DFT results

SrGe4O9 (space group P321, #150), Ge-site Cr by derived from HSE06, and from the study of a defect (r2SCAN, against HSE06's band edges) => distance of the Cr acceptor transition level from the nearest band edge 1.35 eV
SrHf2N3 (space group P-3m1, #164), face: (0 1 2) by DFT-r2SCAN => E_surf of the energetically most favourable (012) termination 1.18 J/m^2, (012) work function for the energetically most favorable termination 1.84 eV
BaPtBi (space group F-43m, #216) by r2SCAN+rVV10 => ρ 9.68 g/cm^3, ΔE vs. competing phases 306 meV atom⁻¹, cohesion energy 4.20 eV/atom, density of states at the Fermi level 1.71 per eV per atom
double perovskite Sr2GdRuO6, interstitial He atom by DFT-r2SCAN (remark: in a cell of 20 atoms) => interstitial helium binding energy -1.29 eV, ΔV on adding one He atom 6.9 Å³
kilchoanite (Ca3Si2O7) by DFT-HSE06 => computed bandgap energy 6.4 eV
Mg4In34CrSnN40 (space group Pm, #6) by DFT-r2SCAN => bulk elastic modulus 134 GPa
Mn2TiSi4O12 (space group P-1, #2), compare: mixture by PBEsol against the same mixture relaxed again => energy above the competing phase assemblage at the GGA-PBEsol level 46 meV atom⁻¹
sarcopside-type Fe3(PO4)2 by r2SCAN+U => ΔEf -2.2 eV/atom
Ti2Rh3Ga (space group C2/m, #12) by DFT-PBEsol => V/N 14 Å^3/atom
BaPbBiSbO6(001) (space group P21, #4), slab: large by the study of adsorption in HSE06 (starting from r2SCAN's structures) (remark: at this coverage) => Ead of H using HSE06 0.24 eV
Ba4Nd4Cd4OF (space group I-4, #82) by r2SCAN+rVV10 => ρ 5.85 g/cm^3, ΔE vs. competing phases 85 meV atom⁻¹, density of states at the Fermi level 0.79 per eV per atom
LiAlP2Se6 (space group P-31c, #163) by DFT-r2SCAN => V/N 24 Å^3/atom